Simulation summary

With HSE06 on r2SCAN geometries, we obtain for an amorphous multicomponent oxide with In, Ga and Zn cations in a mole ratio of 1:1:4 (defectless) (remark: such values missed their lab check; a learned potential made the glass) a mean size of the quadrupole coupling C_Q of ⁶⁷Zn (highest of 6 quenched samples) of 22.9 MHz, a scatter (1σ) of the mean size of the quadrupole coupling C_Q of ⁶⁷Zn (over 6 quenched samples) of 1.6 MHz, a mean size of the quadrupole coupling C_Q of ⁷¹Ga (mean over 6 quenched samples) of 15.1 MHz, a mean size of the quadrupole coupling C_Q of ⁷¹Ga (lowest of 6 quenched samples) of 12.5 MHz, a mean size of the quadrupole coupling C_Q of ⁷¹Ga (highest of 6 quenched samples) of 16.3 MHz and a scatter (1σ) of the mean size of the quadrupole coupling C_Q of ⁷¹Ga (over 6 quenched samples) of 1.4 MHz.

With r2SCAN with semicore states, we obtain for the 36 Zn atoms in amorphous multicomponent oxide with In, Ga and Zn cations in a mole ratio of 1:1:2 (defect-free, melt-quenched sample 8) (remark: such values missed their lab check; a learned potential made the glass) a mean size of the quadrupole coupling C_Q of ⁶⁷Zn (over all) of 22.8 MHz, a mean size of the quadrupole coupling C_Q of ⁶⁷Zn (over the 29 bonded to 4 O) of 22.5 MHz and a mean size of the quadrupole coupling C_Q of ⁶⁷Zn (over the 7 bonded to 5 O) of 23.6 MHz.

Calculations on the 36 Zn atoms in amorphous multicomponent oxide with In, Ga and Zn cations in a mole ratio of 5:1:6 (defect-free, melt-quenched sample 6) with r2SCAN with semicore states (remark: such values missed their lab check; a learned potential made the glass) yield a mean size of the quadrupole coupling C_Q of ⁶⁷Zn (over all) of 22.0 MHz, a mean size of the quadrupole coupling C_Q of ⁶⁷Zn (over the 31 bonded to 4 O) of 22.6 MHz and a mean size of the quadrupole coupling C_Q of ⁶⁷Zn (over the 5 bonded to 5 O) of 18.3 MHz.

Calculations on the 12 Zn atoms in amorphous indium zinc oxide with an atomic In:Zn ratio of 5:1 (defect-free, melt-quenched sample 4) with LAK on r2SCAN geometries (remark: such values missed their lab check; a learned potential made the glass) yield a mean size of the quadrupole coupling C_Q of ⁶⁷Zn (over all) of 23.7 MHz, a mean size of the quadrupole coupling C_Q of ⁶⁷Zn (over the 8 bonded to 4 O) of 25.9 MHz and a mean size of the quadrupole coupling C_Q of ⁶⁷Zn (over the 4 bonded to 5 O) of 19.3 MHz.

With LAK on r2SCAN geometries, we obtain for the 14 Zn atoms in amorphous multicomponent oxide with In, Ga and Zn cations in a mole ratio of 3:1:1 (defect-free, melt-quenched sample 6) (remark: such values missed their lab check; a learned potential made the glass) a mean size of the quadrupole coupling C_Q of ⁶⁷Zn (over all) of 21.4 MHz and a mean size of the quadrupole coupling C_Q of ⁶⁷Zn (over the 11 bonded to 4 O) of 18.9 MHz.